Q: What does r2SCAN+rVV10 give for the reaction Ge-Se + NH3 → Ge-NH2 + H-Se of one molecule with one Ge-Se bond in GeSe2 in the amorphous state (at one 2.4 Å bond picked for a low transition state, with the attacked Ge bonded to 4 Se, and the leaving Se to 2 Ge at an angle of 79° to the bond, in the product) (remark: a learned potential made the glass)?
A: The interatomic distance from the attacked Ge center to the leaving-group Se is 4.01 angstrom, the d(Ge–N) between the attacked atom and the N from the molecule is 1.83 angstrom, the r(N_mol···H_transferred) is 4.40 angstrom and the distance between the leaving Se and the transferred H is 1.49 angstrom.